Calculations on oxygen-deficient Gd-doped rutile TiO2 (2 Ti-site Gd and 1 O vacancy in 12 f.u.) (energetically most favorable arrangement found, stress-free (P1), referred to the ideal rutile cell with a ≤ b) with LDA (remark: the same calculation in r2SCAN+rVV10 missed its lab check; the rutile cell is partly reconstructed; the rutile cell can't hold a distortion that may lower it; the cell is polar, so this may be a frozen ferroelectric's response; undoped rutile TiO2 comes out much too soft) yield a fractional soft-mode contribution to ε_ion along a of 0.07. With LDA, we obtain for SrTiO3 perovskite ((001)-oriented film under 0% biaxial strain, space group P1, pseudocubic setting with a ≤ b) (remark: the same calculation in r2SCAN+rVV10 missed its lab check; functionals disagree on how polar it is; the cell is polar, so this may be a frozen ferroelectric's response; its symmetry isn't settled; r2SCAN+rVV10 missed a lab check of how strain shifts anatase's soft mode; omits the quantum motion that keeps real SrTiO3 non-polar) a fractional soft-mode contribution to ε_ion along a of 0.59, a ratio of the soft-mode dielectric strength to the ionic permittivity along b of 0.72 and a relative weight of the soft mode in the phonon part of the permittivity (E ∥ c) of 0.33.